Crystal	Space group	Case	Theory	Remark	Result
hexagonal La2O3	P-3m1	nitrogen substituting for oxygen adjacent to aluminum substituting for lanthanum (N_O–Al_La), charge -1, at a 4-fold site of O, C1 but nearly Cs symmetry, atom: the defect's Al, with 3 O, 1 N and 1 La as neighbours	r2SCAN meta-GGA	-	on-site force constant (stiffest axis, with all other atoms held) 23.8 eV/Å²; on-site force constant (middle axis, with all other atoms held) 22.0 eV/Å²; on-site force constant (softest axis, with all other atoms held) 18.0 eV/Å²
bixbyite O3Y2	-	silicon substituting for yttrium adjacent to fluorine substituting for oxygen (Si_Y–F_O), charge +2, C1 symmetry, atom: the defect's F, with 3 Y and 2 O as neighbours	r2SCAN meta-GGA	-	on-site force constant (stiffest axis, with all other atoms held) 12.0 eV/Å²; on-site force constant (middle axis, with all other atoms held) 6.03 eV/Å²; on-site force constant (softest axis, with all other atoms held) 3.26 eV/Å²
α-Al2O3	-	sodium substituting for aluminum (Na_Al), charge +1, C3 symmetry, atom: the defect's Na, with 6 O as neighbours	r2SCAN meta-GGA	the ground state's spin is unsure; a nearby empty level may soften the modes too much	on-site force constant (stiffest axis, with all other atoms held) 11.1 eV/Å²; on-site force constant (middle axis, with all other atoms held) 11.0 eV/Å²; on-site force constant (softest axis, with all other atoms held) 6.64 eV/Å²
4H-CSi	P63mc	sulfur substituting for carbon adjacent to magnesium substituting for silicon (S_C–Mg_Si), 4H polytype, charge 0, C3v symmetry, atom: the defect's Mg, with 4 C and 1 S as neighbours	r2SCAN meta-GGA	-	on-site force constant (stiffest axis, with all other atoms held) 18.5 eV/Å²; on-site force constant (middle axis, with all other atoms held) 18.5 eV/Å²; on-site force constant (softest axis, with all other atoms held) 11.2 eV/Å²
monoclinic ZrO2	P21/c	N on O's site next to Ti on Zr's site, charge +3, at a 3-fold site of O, C1 symmetry, atom: the defect's N, with 2 O, 1 Ti and 2 Zr as neighbours	r2SCAN meta-GGA	-	on-site force constant (stiffest axis, with all other atoms held) 29.3 eV/Å²; on-site force constant (middle axis, with all other atoms held) 23.1 eV/Å²; on-site force constant (softest axis, with all other atoms held) 15.1 eV/Å²
wurtzite GaN	P63mc	phosphorus substituting for nitrogen adjacent to boron substituting for gallium (P_N–B_Ga), charge 0, Cs symmetry, atom: the defect's B, with 3 N and 1 P as neighbours	r2SCAN meta-GGA	-	on-site force constant (stiffest axis, with all other atoms held) 23.0 eV/Å²; on-site force constant (middle axis, with all other atoms held) 15.3 eV/Å²; on-site force constant (softest axis, with all other atoms held) 14.6 eV/Å²
monoclinic HfO2	P21/c	Ti on Hf's site next to interstitial H, charge 0, C1 symmetry, atom: the defect's H, with 1 O and 1 Ti as neighbours	r2SCAN meta-GGA	-	on-site force constant (stiffest axis, with all other atoms held) 39.0 eV/Å²; on-site force constant (middle axis, with all other atoms held) 3.11 eV/Å²; on-site force constant (softest axis, with all other atoms held) 2.56 eV/Å²; harmonic zero-point energy with H less that with D 88 meV